Calculated properties

[r²SCAN] HfW₂TaC₄ in C2/m: ΔEf = -0.42 eV per atom
[r²SCAN] La3AuO6 in P2/m: arithmetic mean of the Voigt and Reuss shear moduli = 39.93 GPa, modulus of elasticity (Hill average) = 108.1 GPa, Poisson's ratio from the Hill-averaged bulk and shear moduli = 0.354, longitudinal wave velocity of the polycrystalline aggregate = 4.819 km s⁻¹, transverse elastic wave velocity in the polycrystal = 2.292 km s⁻¹
[MACE-MPA-0 (machine-learned potential)] CaPd₄O₈ in R3̄m, (0001) in-plane biaxial strain of -1.5%: volume = 14.1 Å3/atom
[HSE06+D3(BJ)] C₃H₆N₈ in P1̄, at p = 1 GPa (remark: doubtful): hole conductivity effective mass (directional harmonic mean) = 2.936 m_0
[r²SCAN] ordered Mg₀.₅Hg₀.₅GeP₂ in I4̄: elastic stiffness constant C13 = 58.10 GPa, elastic stiffness constant C33 = 99.59 GPa, elastic stiffness constant C44 = 51.35 GPa, Poisson's ratio from the Hill-averaged bulk and shear moduli = 0.279, longitudinal wave velocity of the polycrystalline aggregate = 5.200 km s⁻¹, transverse elastic wave velocity in the polycrystal = 2.877 km s⁻¹
[PBEsol] SrMnAs in P4/nmm, at p = 4.5 GPa: D(E) averaged from about 0.2 eV below to about 0.2 eV above EF = 0.450 states/eV per atom, spin polarization ratio near the Fermi energy = -32.66 %, arithmetic mean of the Voigt and Reuss shear moduli = 30.22 GPa, modulus of elasticity (Hill average) = 74.45 GPa, elastic stiffness constant C11 = 135.3 GPa, elastic stiffness constant C12 = 74.94 GPa
[r²SCAN+rVV10] HfPt₂Se₅Te in P3m1, (0001) in-plane biaxial strain of +0.75% (remark: doubtful: the average over energy may be far from the value at the Fermi level itself, and can even change the other way): D(E) averaged from about 0.2 eV below to about 0.2 eV above EF = 0.103 states/eV per atom
[HSE06] ordered Zr₀.₅Ti₀.₅GeO₄ in I4̄, (001) in-plane biaxial strain of -1.2%: volume = 9.8 Å3/atom